* tetragonal ZnZrBi in P4/nmm, No. 129: DFT-HSE06 calculated Eg 0.00 eV
* tetragonal Ba2P in I41/amd, No. 141: GAM enthalpy of formation -0.47 eV atom⁻¹
* orthorhombic Fr2Na6Te3Se in Fmm2, No. 42: PET-MAD-S 1.6 (machine-learned potential) (remark: without LO-TO splitting) maximum zone-center phonon frequency (no LO-TO splitting) 201 1/cm
* tetragonal BSi2P in I-42d, No. 122, P = 8 GPa: DD-r²SCANH calculated Eg^dir 0.883 eV